Simulation summary

LDA (VWN) predicts that IrLi [P-6m2] has a density of states within about 0.2 eV of the Fermi level of 0.629 states/eV per atom.